Computed values

Bi2PdO4 (P4/ncc)
functional: r²SCAN
field gradient Vzz (Bi): -56.0 ×10²¹ V/m²
field gradient's asymmetry (Bi): 0.56
quadrupole coupling size (Bi): 571 MHz
highest NQR line (Bi): 92.7 MHz
field gradient Vzz (O): -6.27 ×10²¹ V/m²
field gradient's asymmetry (O): 0.32

Hf2Pt2GaSb (I-42d)
functional: r²SCAN
field gradient Vzz (Hf): -7.32 ×10²¹ V/m²
field gradient's asymmetry (Hf): 0.97
quadrupole coupling size (Hf): 597 MHz
highest NQR line (Hf): 115 MHz
field gradient Vzz (Ga): -0.79 ×10²¹ V/m²
field gradient's asymmetry (Ga): 0.00

Y3In3TiSe8 (R-3m)
functional: r2SCAN+rVV10
field gradient Vzz (Ti): -1.29 ×10²¹ V/m²
field gradient's asymmetry (Ti): 0.00
quadrupole coupling size (Ti): 7.72 MHz
highest NQR line (Ti): 1.65 MHz

Cs5Tl2Br12 (P-1)
functional: r2SCAN+rVV10
field gradient Vzz (Tl): 9.20 ×10²¹ V/m²
field gradient's asymmetry (Tl): 0.99

MgZnAl (Imma)
functional: r²SCAN
field gradient Vzz (Mg): 0.43 ×10²¹ V/m²
field gradient's asymmetry (Mg): 0.04
quadrupole coupling size (Mg): 2.07 MHz
highest NQR line (Mg): 0.621 MHz
field gradient Vzz (Zn): -1.20 ×10²¹ V/m²
field gradient's asymmetry (Zn): 0.43

PaO2I (Cmcm)
functional: r2SCAN+rVV10
field gradient Vzz (Pa): 34.4 ×10²¹ V/m²
field gradient's asymmetry (Pa): 0.41
field gradient Vzz (I): -18.5 ×10²¹ V/m²
field gradient's asymmetry (I): 0.07
quadrupole coupling size (I): 308 MHz
highest NQR line (I): 92.4 MHz

Nb3Rh2In3 (P-62m)
functional: r²SCAN
field gradient Vzz (In): -10.7 ×10²¹ V/m²
field gradient's asymmetry (In): 0.38
quadrupole coupling size (In): 200 MHz
highest NQR line (In): 32.9 MHz

NbTe4Br (C2/c)
functional: r2SCAN+rVV10
field gradient Vzz (Nb): 4.60 ×10²¹ V/m²
field gradient's asymmetry (Nb): 0.11
quadrupole coupling size (Nb): 35.6 MHz
highest NQR line (Nb): 5.93 MHz
field gradient Vzz (Br): -21.5 ×10²¹ V/m²
field gradient's asymmetry (Br): 0.09

CaScF5 (Immm)
functional: r²SCAN
field gradient Vzz (Ca): 5.45 ×10²¹ V/m²
field gradient's asymmetry (Ca): 0.79
quadrupole coupling size (Ca): 5.37 MHz
highest NQR line (Ca): 1.08 MHz
field gradient Vzz (Sc): -2.08 ×10²¹ V/m²
field gradient's asymmetry (Sc): 0.28

Sc5Ni2As (I4/mcm)
functional: r²SCAN
field gradient Vzz (Ni): 5.38 ×10²¹ V/m²
field gradient's asymmetry (Ni): 0.01
quadrupole coupling size (Ni): 21.1 MHz
highest NQR line (Ni): 10.5 MHz
field gradient Vzz (As): 4.57 ×10²¹ V/m²
field gradient's asymmetry (As): 0.00

Y6Ge3TeSe2 (C2/m)
functional: r2SCAN+rVV10
field gradient Vzz (Te): -3.01 ×10²¹ V/m²
field gradient's asymmetry (Te): 0.78
field gradient Vzz (Se): -1.57 ×10²¹ V/m²
field gradient's asymmetry (Se): 0.55

La2CoZnC (P4/mmm)
functional: r²SCAN
field gradient Vzz (C): -2.97 ×10²¹ V/m²
field gradient's asymmetry (C): 0.01

LuCuS2 (P3m1)
functional: r²SCAN
field gradient Vzz (Lu): 3.46 ×10²¹ V/m²
field gradient's asymmetry (Lu): 0.00
quadrupole coupling size (Lu): 292 MHz
highest NQR line (Lu): 62.6 MHz
field gradient Vzz (Cu): -1.60 ×10²¹ V/m²
field gradient's asymmetry (Cu): 0.00

Ag2MgGaF7 (Imma)
functional: r²SCAN
field gradient Vzz (Mg): -0.99 ×10²¹ V/m²
field gradient's asymmetry (Mg): 0.15
quadrupole coupling size (Mg): 4.75 MHz
highest NQR line (Mg): 1.42 MHz
field gradient Vzz (Ga): 1.61 ×10²¹ V/m²
field gradient's asymmetry (Ga): 0.40

Ho2Sn2O7 pyrochlore
functional: r²SCAN
field gradient Vzz (Sn): 10.2 ×10²¹ V/m²
field gradient's asymmetry (Sn): 0.00

FePd2 (P-3m1)
functional: r²SCAN
field gradient Vzz (Fe): -0.63 ×10²¹ V/m²
field gradient's asymmetry (Fe): 0.00
field gradient Vzz (Pd): 5.73 ×10²¹ V/m²
field gradient's asymmetry (Pd): 0.00
quadrupole coupling size (Pd): 91.4 MHz
highest NQR line (Pd): 27.4 MHz